- Ru (P6₃/mmc), cleavage along a (0001) plane decorated with H interstitials, 5.26 H per nm² or 1 per 3 primitive cells of the plane, neutral cell, cut between atomic planes 2.13 Å apart: PBEsol on rescaled r2SCAN geometries (remark: not checked against measurements) relaxed work of separation W_sep (both surfaces combined) 5.27 J/m2
- Mo (Im3̄m), cleavage along a (100) plane doped with V at Mo sites, 2.52 V per nm² or 1 per 4 primitive cells of the plane, neutral cell, cut between atomic planes 1.58 Å apart: DFT-r2SCAN (remark: not checked against measurements; r2SCAN probably overstates the clean faces' magnetism) relaxed work of separation W_sep (both surfaces combined) 6.81 J/m2